Simulation summary

HSE06 gives In3Al2N4As (R3m) an enthalpy of formation of -0.25 eV per atom. r2SCAN predicts that Ba2Bi2O5 (P21/c) has an enthalpy of formation of -2.09 eV per atom. r2SCAN gives orthorhombic Ga2CuAsSeS (C222_1, #20) an enthalpy of formation of -0.56 eV per atom. r2SCAN+D3(BJ)-ATM gives HfZr3O8 (P1) (remark: doubtful: it includes the strain energy of another functional's geometry) an enthalpy of formation of -3.78 eV per atom. r2SCAN predicts that tetragonal In2AuPd (P4/mmm, #123) has an enthalpy of formation of -0.33 eV per atom. TPSS gives tetragonal Sn2AuZr (P4/mmm, #123) an enthalpy of formation of -0.42 eV per atom. r2SCAN+SOC gives orthorhombic Ti2Hf2N3 (Imm2, #44) an enthalpy of formation of -1.65 eV per atom. SCAN gives CaSc3 (P-6m2) (remark: doubtful: it includes the strain energy of another functional's geometry) an enthalpy of formation of 0.12 eV per atom. optB88-vdW gives tetragonal CuIr2Hf (I4/mmm, #139) (remark: doubtful: it includes the strain energy of another functional's geometry) an enthalpy of formation of -0.58 eV per atom. SOGGA gives trigonal WMo3Ti2C3 (P3m1, #156) an enthalpy of formation of -0.41 eV per atom. OFR2 predicts that BaPb2F6 (Immm) (remark: doubtful: it includes the strain energy of another functional's geometry) has an enthalpy of formation of -2.87 eV per atom. HSE06 gives orthorhombic PtRbH2 (Cmcm, #63) an enthalpy of formation of -0.36 eV per atom. r2SCAN predicts that trigonal Al2In4As3Sb3 (P3m1, #156) has an enthalpy of formation of -0.30 eV per atom. PET-MAD-S 1.6 (machine-learned potential) gives trigonal Ag2Ca3 (P-3m1, #164) an enthalpy of formation of -0.20 eV per atom. r2SCAN predicts that orthorhombic Ge2Sn5C (Amm2, #38) has an enthalpy of formation of 0.44 eV per atom. MS0 predicts that orthorhombic CoFeMn2Ba2P4 (C222, #21) (remark: doubtful: a missing or small moment may come from starting with too little spin, or none) has an enthalpy of formation of -0.66 eV per atom.